Computed values

Crystal  System  Theory  Remark  Result
β-Si3N4 (0001) facet functionalized with NH2 at 6.0/nm² and NH at 6.0/nm²  Hf atom (in F5H5HfN3W; bonded to 3 N and F, and to 3 N of the surface) of the adsorbed product of the step Hf-N-H* + WF6 → Hf-N-WF5* + HF (earlier: HfCl4 binds at N-H and loses Cl as HCl, then NH3 replaces the grafted group's Cl with NH2, releasing HCl (three times)), surface concentration Γ = 0.67 nm⁻²  HSE06 ΔSCF on r²SCAN+rVV10 geometries  not checked against measurements; the product may have lower forms; less sure for a transition metal in a compound  core-level Hf 4f7/2 binding-energy shift (relative to Hf bonded to 4 Cl in gaseous HfCl4) -4.42 eV
amorphous HfO2 with a surface OH density of 6.7 nm⁻²  surface Hf atom (bonded to 6 O, and to 2 O of the adsorbate; 3.1 Å below the adsorbate-free surface's top heavy atom) beside reacted tBuCOOH (split into C5H9O2 (on Hf) and H (on O)), surface concentration Γ = 0.84 nm⁻²  PBEsol ΔSCF on r²SCAN+rVV10 geometries  its lab check passed, but had no case like this; one small patch, and a learned potential made the glass; other products may be lower; less sure for a transition metal in a compound  core-level Hf 4f7/2 binding-energy shift (relative to the substrate's own line) 0.37 eV